Calculated properties

- PtIn2Se5 (I-4m2): r2SCAN+rVV10 magnetic moment 0.00 Bohr magnetons per atom